PBEsol ΔSCF on r2SCAN geometries predicts that the complex formed by a Mg atom occupying an Al lattice site and the Cu interstitial in alpha-Al2O3 (R-3c) (charge 0, atom: Cu with 6 O at 2.08 Å, 1 Mg at 2.15 Å and 1 Al at 2.19 Å, part of the defect) (remark: such values missed their lab check, which had only other elements) has a Cu 2p binding energy minus that of copper substituting for aluminum in charge state -2 of 2.17 eV.